Computed values

At the HISS level, MoV5 (P-3m1, No. 164) (remark: doubtful: it relaxed to a cell whose proportions differ from the given one's by over 8%) shows a calculated band gap of 0.00 eV.
When unstrained ZnS (sphalerite, F-43m) is measured, the band gap is 3.7 eV (0 K). According to HSE06 hybrid DFT, zinc-blende ZnS (+2% uniaxial strain along [110]) has a calculated band gap of 3.30 eV.
At the GW (G0W0 from r²SCAN) level, CaB2GeO6 (R-3, No. 148) shows a calculated band gap of 7.68 eV.
According to RS-DDH+SOC, SnPb3SSe3 (Cm, No. 8) has a calculated band gap of 0.40 eV.